AlB2-type YB2 was studied in PBEsol, where its elastic constant C33 equals 350.6 GPa, its elastic constant C44 equals 171.5 GPa, its Poisson's ratio (Hill average) equals 0.147, its longitudinal speed of sound in a polycrystal equals 8.637 km/s, its transverse speed of sound in a polycrystal equals 5.556 km/s and its elastic Debye temperature equals 797.2 K. NiFeMn in P3m1, No. 156 was studied in PBEsol, where its elastic constant C33 equals 552.2 GPa, its elastic constant C44 equals 116.5 GPa and its Poisson's ratio (Hill average) equals 0.281. ScSbSe2Te in R3m was studied in PBE+D3(BJ), where its elastic constant C33 equals 60.72 GPa, its elastic constant C44 equals 28.43 GPa and its Poisson's ratio (Hill average) equals 0.233. Within PBE+D3(BJ), Hf3ZrP4I4 in P3m1 is found to have an elastic constant C33 of 48.05 GPa, an elastic constant C44 of 14.26 GPa, a highest zone-centre vibration of the computed cell of 329.4 cm⁻¹, an energy of mixing from ZrPI and HfPI in the P3m1 structure of 0.213 meV/atom and a Poisson's ratio (Hill average) of 0.203. Within LDA, GaAlCdSe4 in I-4, No. 82 is found to have an elastic constant C33 of 58.67 GPa, an elastic constant C44 of 33.57 GPa, a highest zone-centre vibration of the computed cell of 365.7 cm⁻¹, a Poisson's ratio (Hill average) of 0.271, a longitudinal speed of sound in a polycrystal of 3.767 km/s and a transverse speed of sound in a polycrystal of 2.111 km/s. ScIn2GaO6 in P-6m2 was studied in PBE, where its elastic constant C33 equals 241.6 GPa, its elastic constant C44 equals 71.90 GPa, its Poisson's ratio (Hill average) equals 0.322, its longitudinal speed of sound in a polycrystal equals 6.486 km/s, its transverse speed of sound in a polycrystal equals 3.324 km/s and its elastic Debye temperature equals 475.9 K. B4P3N in P63mc, No. 186 was studied in GFN1-xTB (tight binding), where its elastic constant C33 equals 516.7 GPa, its elastic constant C44 equals 137.0 GPa, its highest zone-centre vibration of the computed cell equals 857.7 cm⁻¹, its energy of mixing from BN and BP in the P63mc structure equals 223.2 meV/atom, its Poisson's ratio (Hill average) equals 0.176 and its Vickers hardness (empirical estimate) equals 24.73 GPa. Li4MgHg2Ge in R3m was studied in PBEsol, where its elastic constant C33 equals 97.13 GPa and its elastic constant C44 equals 20.17 GPa. MoZr3N4 in P-6m2, No. 187 was studied in PBE, where its elastic constant C33 equals 472.4 GPa, its elastic constant C44 equals 82.18 GPa, its Poisson's ratio (Hill average) equals 0.348, its longitudinal speed of sound in a polycrystal equals 7.053 km/s, its transverse speed of sound in a polycrystal equals 3.403 km/s and its elastic Debye temperature equals 503.8 K. NiCoTiSi6 in P3m1, No. 156 was studied in PBE, where its elastic constant C33 equals 289.8 GPa, its elastic constant C44 equals 98.08 GPa and its Poisson's ratio (Hill average) equals 0.276. Within LDA, ZrZn4P2As2 in P4/mmm, No. 123 is found to have an elastic constant C33 of 185.7 GPa and an elastic constant C44 of 25.76 GPa. Within PBE, ordered W0.5Mo0.5Al5 in P312, No. 149 is found to have an elastic constant C33 of 278.1 GPa, an elastic constant C44 of 104.8 GPa and a Poisson's ratio (Hill average) of 0.187.